cesium silver bismuth chloride double perovskite (#225)
functional: HSEsol
K0: 29 GPa

Ti2AlC MAX phase (P63/mmc)
functional: r²SCAN+D3
K0: 152 GPa
lab value: bulk modulus = 144 GPa (MAX phase)